DFT results

- Na₆Br₅Cl (C2/m, #12): r2SCAN+rVV10 enthalpy of formation -1.85 eV/atom